First-principles data

With PET-MAD-S 1.6 (machine-learned potential), we obtain for rhombohedral zinc silicon nitride (ZnSiN2) (R3m) a bulk modulus of 186 GPa. With r2SCAN meta-GGA, we obtain for tetragonal Rb2CdPbTe4 (I-42m) a bulk modulus of 17 GPa. With r2SCAN meta-GGA, we obtain for NbCu7 (Fm-3m) a bulk modulus of 152 GPa. Calculations on trigonal YGeTaO6 (P-31c) with DFT (PBEsol) yield a bulk modulus of 166 GPa. Calculations on CsLiZrF6 (P312) with PET-MAD-S 1.6 (machine-learned potential) yield a bulk modulus of 27 GPa. Calculations on CsLiGeF6 (P312) with DFT (PBEsol) yield a bulk modulus of 28 GPa. With WC, we obtain for cubic VAg3 (Pm-3m) a bulk modulus of 111 GPa. Calculations on hexagonal krypton (Kr) (P6_3/mmc) with HSE06+D3 yield a bulk modulus of 2 GPa. When Kr (fcc, Fm-3m) is measured, the bulk modulus is 3.5 GPa. With MACE-MPA-0 (machine-learned potential), we obtain for monoclinic ordered Sr0.5Ca0.5O2 (C2/m) (remark: doubtful: it relaxed to a cell whose proportions differ from the given one's by over 8%) a bulk modulus of 89 GPa. Calculations on trigonal CoAu2CuIn (P3m1) with MACE-MPA-0 (machine-learned potential) yield a bulk modulus of 96 GPa. Calculations on Ba2SrTlO (P4/mmm) with DFT (PBEsol) yield a bulk modulus of 37 GPa. With PET-OMat-S (machine-learned potential), we obtain for cubic Ta6PdGa (Pm-3) a bulk modulus of 178 GPa. With PET-MAD-S 1.6 (machine-learned potential), we obtain for Pt2Cu3 (I4/mmm) a bulk modulus of 180 GPa. With r2SCAN meta-GGA, we obtain for trigonal Nb4W3Mo2 (P-3m1) a bulk modulus of 241 GPa. With DFT (PBEsol), we obtain for cubic TaFe4Au (F-43m) a bulk modulus of 243 GPa. With HSE06 hybrid DFT, we obtain for SrNiGa6 (P4/mmm) a bulk modulus of 70 GPa.